DFT results

r²SCAN + harmonic transition-state theory run on a regular Hf-O bond near the interface of amorphous HfO2 on amorphous In3GaZn2O8, 0.8 Å into the amorphous HfO2 from interface 1, total charge 0, reaction: Hf-O + H2 → Hf-H + H-O (remark: one path at one site in one model; only H's modes are counted, with one too many at the saddle; no tunnelling; not checked against measurements) finished: kinetic isotope effect on the forward rate, hydrogen over deuterium (at 125 °C) = 1.9, kinetic isotope effect on the forward rate, hydrogen over deuterium (at 400 °C) = 1.6, kinetic isotope effect on the reverse rate, hydrogen over deuterium (at 125 °C) = 2.5, kinetic isotope effect on the reverse rate, hydrogen over deuterium (at 400 °C) = 1.6
r²SCAN + harmonic transition-state theory run on regular Hf-O bond near the interface of monoclinic HfO2(001) on amorphous SiO2, 0.3 Å into the monoclinic HfO2 from interface 1, total charge 0, reaction: Hf-O + H2O → Hf-OH + H-O (remark: one path at one site in one model; only H's modes are counted; no tunnelling; not checked against measurements) finished: kinetic isotope effect on the forward rate, hydrogen over deuterium (at 125 °C) = 4.2, kinetic isotope effect on the forward rate, hydrogen over deuterium (at 400 °C) = 2.5, kinetic isotope effect on the reverse rate, hydrogen over deuterium (at 125 °C) = 3.6, kinetic isotope effect on the reverse rate, hydrogen over deuterium (at 400 °C) = 2.4
r²SCAN + harmonic transition-state theory run on an O vacancy near the interface of SiO2 on 4H-SiC(11-20), 0.0 Å into the amorphous SiO2 from interface 1, total charge 0, reaction: Si-Si + H2O → Si-OH + H-Si (remark: one path at one site in one model; an end point may not be fully relaxed; may include a change elsewhere in the stack; only H's modes are counted; no tunnelling; not checked against measurements) finished: kinetic isotope effect on the forward rate, hydrogen over deuterium (at 125 °C) = 4.9, kinetic isotope effect on the forward rate, hydrogen over deuterium (at 400 °C) = 2.7, kinetic isotope effect on the reverse rate, hydrogen over deuterium (at 125 °C) = 2.7, kinetic isotope effect on the reverse rate, hydrogen over deuterium (at 400 °C) = 1.9
r²SCAN + harmonic transition-state theory run on V_O defect in the interface region of a-HfO₂ on a-Al₂O₃, 5.0 Å into the amorphous Al2O3 from interface 1, total charge 0, reaction: the O vacancy + H2 → 2 H on its cations (remark: one path at one site in one model; may include a change elsewhere in the stack; only H's modes are counted, with one too many at the saddle; no tunnelling; not checked against measurements) finished: kinetic isotope effect on the forward rate, hydrogen over deuterium (at 125 °C) = 1.5, kinetic isotope effect on the forward rate, hydrogen over deuterium (at 400 °C) = 1.3, kinetic isotope effect on the reverse rate, hydrogen over deuterium (at 125 °C) = 2.1, kinetic isotope effect on the reverse rate, hydrogen over deuterium (at 400 °C) = 1.3